We ran HSE06 on r2SCAN geometries on Al interstitial in a-CaMgSi2O6 (cell average, taking the minimum-energy configuration from each cell) (remark: not checked against measurements; a learned potential made the glass) and found that its (+3/+1) thermodynamic transition level above the valence band edge is 3.85 eV.

We ran DD-PBE0 on HSE06 geometries on a nitrogen interstitial in c-In2O3 (charge 0, spin 1/2, about C1 symmetry, nucleus: O with 4 In at 2.13 to 2.24 Å, 2.88 Å from the atom with the most spin) and found that its ¹⁷O A_iso is -5.61 MHz, its anisotropic ¹⁷O hyperfine coupling constant b (A∥ = a + 2b) is -3.17 MHz, its ¹⁷O quadrupole coupling constant is 1.61 MHz and its Voronoi atomic spin population ρ is 0.017 electrons.

We ran r2SCAN+rVV10 on tetragonal (P42/nmc) ZrO2 with Y on 6.25% of the cation sites and compensating vacancies on 1.56% of the O sites (clamped to the polar phase's (111) plane at +2% biaxial strain, in its own lowest orientation, one quasi-random Zr30Y2O63 cell) (remark: this method missed its lab check; the tetragonal cell is distorted, and is tetragonal only on average; functionals disagree widely) and found that its mean static dielectric constant at fixed strain is 37.3, its out-of-plane static permittivity at fixed strain, fourfold axis about 55° from the film normal is 27.4, its smallest principal component of the clamped static dielectric tensor is 20.3, its intermediate principal value of the clamped static dielectric tensor is 33.4 and its greatest principal value of the static relative permittivity tensor at zero strain change is 58.1.

We ran r2SCAN-D4//ωB97X-D3(BJ) on the gas-phase dissociative ionization e⁻ + HfEt(NMe2) → Hf(NMe2)⁺ + C2H5 + 2 e⁻ (remark: not checked against measurements; the spin-orbit correction may lower a closed shell slightly too much) and found that its thermochemical threshold at 0 K is 8.57 eV.

We ran DD-r2SCAN on a rhenium substitutional on gallium in InGaZnO4 [P2/m] (cation-ordered structure, lowest-energy configuration for each charge state) (remark: not checked against measurements) and found that its relaxation volume in charge state +3 with the Fermi level at the valence band maximum is 15.4 Å^3 and its charge-state +3 relaxation volume, Fermi level pinned to the conduction band edge is 26.4 Å^3.

When V_O–F complex near the a-HfO2/a-InGaZn4O7 interface (within non-crystalline InGaZn4O7, 0.9 Å from interface no. 2) is calculated with HSE06 (remark: one site in one model), the M_tot (spin) for charge state +1 is 0.00 μ_B, the shortest interatomic distance from the F atom to a bonded neighbour, Zn, charge state +1 is 2.008 Å and the IAO partial charge on F (charge state +1) is -0.64 e.

We ran scalar-relativistic LDA on an isolated system of one neutral carbon atom and one neutral fluorine atom (energies in the center-of-mass system, collision at zero impact parameter, lowest state found) (remark: not checked against measurements) and found that its apsis of the collision at 1 eV is 0.903 Å, its apsis of the collision at 3 eV is 0.877 Å, its apsis of the collision at 10 eV is 0.812 Å, its apsis of the collision at 30 eV is 0.707 Å, its apsis of the collision at 100 eV is 0.554 Å and its apsis of the collision at 300 eV is 0.3989 Å.

When the ionizing collision of an electron with a free AlCl(PH3) molecule producing Al(PH3) + Cl⁺ + 2e is calculated with CCSD(T)//ωB97X-D3(BJ) (remark: not checked against measurements), the thermochemical threshold at 0 K is 17.88 eV.

We ran r2SCAN+rVV10 on N on Zr's site in free-standing monolayer ZrNCl (β) (remark: not checked against measurements) and found that its formation energy when neutral (from N2 gas and hcp Zr) is 10.93 eV.

When the etch step (*Ge)2GeF2 + HF(g) + H2O(g) → (*Ge)GeF3 + *GeH + H2O(g) (HF breaking the Ge-Ge back bond, with H2O as the proton's relay; once the site has reacted with 1 HF) on Ge(100)-2×1 with the dangling bond of every dimer atom saturated by one H (1.28 nm² surface cell) is calculated with transition-state theory on r2SCAN+rVV10 (remark: this method missed its lab check on barriers; a lower path may exist), the log10 k (k in s⁻¹, reaction from the adsorbed state, 25 °C) is -14.8, the log10 k (k in s⁻¹, reaction from the adsorbed state, 250 °C) is -3.5 and the log10 k (k in s⁻¹, reaction from the adsorbed state, 600 °C) is 2.4.

We ran r2SCAN-D4//ωB97X-D3(BJ) on gaseous Si(SiH3)2 (name: bis(silyl)silicon) and found that its adiabatic ionization energy is 7.69 eV.

We ran ωB97M-V//PBE0-D3(BJ) on the gas-phase reaction Zn(CH2tBu)Cl → ZnCl + CH2tBu (remark: this method missed its lab check) and found that its ΔH_diss(298 K) of the bond is 303.4 kJ mol⁻¹, its Gibbs energy change on reaction at 298 K and 1 bar is 250 kJ mol⁻¹, its Gibbs energy change on reaction at 500 K and 1 bar is 212 kJ mol⁻¹ and its Gibbs energy change on reaction at 700 K and 1 bar is 174 kJ mol⁻¹.